| crystal | symmetry | case | method | remark | result |
|---|---|---|---|---|---|
| cubic scandium sesquioxide | No. 206 | rhodium incorporated on the scandium sublattice, substitutional site 8a, coordination number 6 with O ligands, mean bond length at the site 2.12 Å | r2SCAN | - | distance between Rh and its nearest neighbor O in the -2 charge state 2.34 Å; distance of the Rh atom from the lattice site, charge -2 0.02 Å; distance between Rh and its nearest neighbor O in the -4 charge state 2.06 Å; distance of the Rh atom from the lattice site, charge -4 1.21 Å |
| tetragonal BaTiO3 | P4mm | Rh on Ba's site | HSE06 | the perfect host is probably unstable at 0 K | distance between Rh and its nearest neighbor O in the +3 charge state 1.86 Å; distance of the Rh atom from the lattice site, charge +3 1.08 Å; distance between Rh and its nearest neighbor O in the +2 charge state 1.88 Å; distance of the Rh atom from the lattice site, charge +2 1.04 Å; distance between Rh and its nearest neighbor O in the +1 charge state 1.90 Å; distance of the Rh atom from the lattice site, charge +1 1.03 Å |
| α-quartz GeO2 | P3121 | Rh on Ge's site | r2SCAN | this charge state isn't settled | distance between Rh and its nearest neighbor O in the +3 charge state 1.68 Å; distance of the Rh atom from the lattice site, charge +3 0.13 Å; distance between Rh and its nearest neighbor O in the -1 charge state 1.96 Å; distance of the Rh atom from the lattice site, charge -1 0.11 Å |